r²SCAN+U and HSE06 run on NiSc2TiO6 (R3) finished: maximum longitudinal piezoelectric stress coefficient = 1.56 C/m2, effective d_33 along the optimum direction = 6.4 pC/N, largest shear piezoelectric strain coefficient = 5.3 pC/N, hydrostatic d coefficient magnitude = 5.6 pC/N, longitudinal piezoelectric g constant maximised over direction = 34.8 mV m/N, largest squared thickness coupling factor = 5.1 %
DFT (r2SCAN) run on CsCN7 (P2_12_12_1) finished: maximum longitudinal piezoelectric stress coefficient = 0.03 C/m2, hydrostatic d coefficient magnitude = 0.0 pC/N, largest squared thickness coupling factor = 0.1 %, max. e31,f (clamped film) = 0.07 C/m2, maximum thin-film energy harvesting figure of merit = 0.12 GPa